Calculated properties

TASK on r²SCAN+rVV10 geometries run on P4mm PbTiO₃(001) slab between two SrO-terminated SrRuO₃(001) electrodes held at the same potential, 17 cation planes thick, ending in TiO2, cubic perovskite SrRuO3 strained to fit the film, abrupt single-domain model, with Hf in place of all the outermost cations at its top interface (remark: not checked against measurements; sensitive to spin; a band edge is near the Fermi level in r2SCAN+rVV10, so carriers may spill into the film; carriers spilled into the film in r2SCAN+rVV10, so barriers and fields reflect a pinned band edge, not the interface; such voltages were far off in lab checks, mostly with the wrong sign) finished: built-in voltage (top electron barrier minus bottom, at zero displacement field) = -0.09 V
RPBE on r²SCAN+rVV10 geometries run on ferroelectric Pca2_1 Hf₀.₅Zr₀.₅O₂(111) film sandwiched between Ru(0001) electrodes under short-circuit conditions, 6 cation planes thick, ordered alloy, hcp Ru strained to fit the film, abrupt single-domain model, polarization counted from cubic fluorite, with Si in place of all the outermost cations at its top interface (remark: not checked against measurements; such voltages were far off in lab checks, mostly with the wrong sign) finished: built-in voltage (top electron barrier minus bottom, at zero displacement field) = 0.07 V
RPBE on r²SCAN+rVV10 geometries run on a shorted capacitor of polar (Pca21) Hf0.5Zr0.5O2 (001) between W(110) electrodes, 8 cation planes thick, ordered alloy, bcc W strained to fit the film, abrupt single-domain model, polarization counted from cubic fluorite, with 1/2 O removed and 1/2 N added for each outermost cation at its top interface (remark: not checked against measurements; such voltages were far off in lab checks, mostly with the wrong sign) finished: built-in voltage (top electron barrier minus bottom, at zero displacement field) = -0.24 V
RPBE on r²SCAN+rVV10 geometries run on a shorted capacitor of polar (Pca21) Hf0.5Zr0.5O2 (001) between Ti-ended TiN(111) electrodes, 8 cation planes thick, ordered alloy, rock-salt TiN strained to fit the film, abrupt single-domain model, polarization counted from cubic fluorite, with Ti in place of all the outermost cations at its top interface (remark: not checked against measurements; sensitive to spin; such voltages were far off in lab checks, mostly with the wrong sign) finished: built-in voltage (top electron barrier minus bottom, at zero displacement field) = 0.31 V